Simulation summary

Q: What does rev-vdW-DF2 give for the band of the Si-O stretch of OH bonded to Si (the higher in wavenumber of 2 such; one mode per cell) at the reacting site after the step O-H* + O-Hf(OH)3* → (O)2Hf(OH)2* + H2O (earlier: HfCl4 binds at O-H and loses Cl as HCl, then H2O replaces the grafted group's Cl with OH, releasing HCl (three times)) on OH-terminated amorphous SiO2 (4.1 OH nm⁻²) (1.5 nm² cell) (remark: such values missed their lab check in r2SCAN+rVV10; one small patch, and a learned potential made the glass; the product may have lower forms)?
A: The harmonic wavenumber is 1040 cm-1.

Task: estimate the PBEsol result for the band of the scissor of SiH2 bonded to N and O (one mode per cell) at the reacting site before the step O-H* + O-SiH2(NHtBu)* → (O)2SiH2* + tBuNH2 (earlier: SiH2(NHtBu)2 binds at O-H and loses NHtBu as tBuNH2) on OH-terminated amorphous InGaZnO4 (6.9 OH nm⁻²) (1.2 nm² cell) (remark: such values missed their lab check in r2SCAN+rVV10; one small patch, and a learned potential made the glass).
Answer: harmonic wavenumber 897 cm-1

Q: What does r2SCAN+rVV10 give for the band of the Al-O stretch of O bonded to three Al and Hf (mixed with the antisymmetric Al-O stretch of O bonded to three Al and Hf; Hf-O stretch of O bonded to three Al and Hf; one mode per cell) at the reacting site after the step HfCl4 → HfCl3* + Cl* on Al2O3(0001) (α phase, bare surface) (1.4 nm² cell) (remark: such values missed their lab check in r2SCAN+rVV10; other bonds also changed, which the equation doesn't show; the product may have lower forms)?
A: The harmonic wavenumber is 760 cm-1.

Q: What does PBEsol give for the band of the bend of CH bonded to two C (mixed with the C-C stretch of CH bonded to two C; bend of CH bonded to two C and Si; the 4th highest in wavenumber of 7 such; one mode per cell) at the reacting site after the step Si-H* + CoCp2 → Si-C5H5* + CoH(C5H5) on H-passivated Si(100)-2×1 surface made up of H–Si–Si–H dimers (1.2 nm² cell) (remark: the product may have lower forms)?
A: The harmonic wavenumber is 956 cm-1.